Simulation summary

At the PBEsol on HSE06 geometries level, a substitutional rhenium impurity in silicon (Si) (charge +1, spin 1, about Td symmetry, nucleus: Si with 4 Si at 2.35 to 2.36 Å, 4.54 Å from the atom with the most spin, mean of 12 alike) (remark: another electronic state than HSE06's; not a gapped ground state in this method; the isotropic part lacks core polarization) shows an isotropic hyperfine constant a(²⁹Si) of 0.41 MHz and an axial spin-dipolar term b of the ²⁹Si A-tensor (A∥ = a_iso + 2b) of -0.13 MHz.
According to DD-PBE0 on HSE06 geometries, an oxygen self-interstitial in alpha-quartz silica (charge +1, spin 1/2, about C1 symmetry, nucleus: Si with 4 O at 1.57 to 1.78 Å, 1.78 Å from the atom with the most spin) (remark: the isotropic part lacks core polarization) has an isotropic hyperfine constant a(²⁹Si) of 12.7 MHz and an axial spin-dipolar term b of the ²⁹Si A-tensor (A∥ = a_iso + 2b) of -0.66 MHz.
At the DD-PBE0 on HSE06 geometries level, interstitial Fe in beta-Si3N4 [P63/m] (charge -2, spin 1, about Cs symmetry, nucleus: Si with 4 N at 1.71 to 1.74 Å, 3.69 Å from the atom with the most spin, mean of 2 alike) (remark: the isotropic part lacks core polarization) shows an isotropic hyperfine constant a(²⁹Si) of 9.54 MHz and an axial spin-dipolar term b of the ²⁹Si A-tensor (A∥ = a_iso + 2b) of -0.39 MHz.
According to DD-PBE0 on HSE06 geometries, an iron dopant on a silicon site in 4H-silicon carbide [P63mc] (4H polytype, charge +1, spin 3/2, on the hexagonal site of Si, about C3v symmetry, nucleus: Si with 4 C at 1.88 to 1.89 Å, 3.08 Å from the atom with the most spin, mean of 3 alike) (remark: the ground state is unsure; the isotropic part lacks core polarization) has an isotropic hyperfine constant a(²⁹Si) of -2.01 MHz and an axial spin-dipolar term b of the ²⁹Si A-tensor (A∥ = a_iso + 2b) of -0.84 MHz.